DFT results

Within LAK on r²SCAN geometries, an O atom (bonded to 2 Ga and 2 Zn; to 2 Ga and 1 Zn without the defect; 2.90 Å from the defect) at an O vacancy (charge +2; the missing O was bonded to 1 In, 1 Ga and 1 Zn; nearest metals In at 1.8 Å, Zn at 2.1 Å, Ga at 2.5 Å, Zn at 2.8 Å and Zn at 3.1 Å) in underdense amorphous InGaZnO$_{4}$ of density 5.24 g/cm³ (remark: such values missed their lab check; a learned potential made the glass; includes a lasting rearrangement of the glass) is found to have a C_Q(¹⁷O) of -2.54 MHz.